Within ωB97M-V//ωB97X-D3(BJ), the breakup of free Fe(CO)5⁺ into the CO⁺ fragment ion and its neutral partner Fe(CO)4 (remark: not checked against measurements; the double hybrid and the other functionals disagree; far from the other functionals; may be wrong, to judge by measurements; a ground state's spin is unsure) is found to have a dissociation energy at 0 K of 8.25 eV.